First-principles data

With PET-OMat-S (machine-learned potential), we obtain for MnFePtNi (Pmmm) (-1.2% biaxial strain in the (001) plane) a volume of 11.8 Å^3/atom.

Calculations on RuAl2 intermetallic (I4/mmm) with PBEsol yield a volume of 13.7 Å^3/atom.